Calculated properties

r2SCAN on r2SCAN+rVV10 geometries gives a Si atom (in C2H7Si; bonded to H and 2 C, and to O of the surface) of the adsorbed product of the step O-SiMe2(NMe2)* → O-SiHMe2* + MeN=CH2 (earlier: SiMe2(NMe2)2 binds at O-H and loses NMe2 as HNMe2) on α-cristobalite SiO2(101) with 4.9 single silanols per nm² (coverage 0.61 per nm²) (remark: the product may have lower forms) an atoms-in-molecules (AIM) charge on Si in the ground state of 2.87 e, a net Bader charge of the core-ionized silicon atom, core-hole charge included of 2.23 e and an adsorbate Bader electron gain in the core-hole state (overstates charge transfer) of 0.21.
r2SCAN on r2SCAN+rVV10 geometries predicts that a surface Si atom (bonded to 3 Si, and to C of the adsorbate; 0.5 Å below the adsorbate-free surface's top heavy atom) beside reacted Mo(CO)6 (split into C5MoO5 (on Si) and CO (on Si)) on unpassivated silicon (100) in the p(2×2) tilted-dimer structure (coverage 0.85 per nm²) (remark: other products may be lower) has an atoms-in-molecules (AIM) charge on Si in the ground state of 0.17 e and a net Bader charge of the core-ionized silicon atom, core-hole charge included of -0.37 e.